Calculated properties

According to HISS, magnesium indium selenide (MgIn2Se4) in No. 121 (+0.8% (110) biaxial strain) has a min. optical phonon freq. at Γ (imag. as negative) of 68.70 cm^-1.

According to HSE06 hybrid DFT, Ca3N2 in P-3m1 (-2.4% biaxial strain in the (10-10) plane) has a min. optical phonon freq. at Γ (imag. as negative) of 124.6 cm^-1.